formula & symmetry & case & functional & electron work function [eV] \\
\hline
Ta2Nb & P-3m1 & (10-10) surface, 12.0 Å film & DFT-PBEsol & 3.93 \\
Mn2Ti7 & C2/m & (110) face, 11.5 Å film & DFT (LDA) & 3.48 \\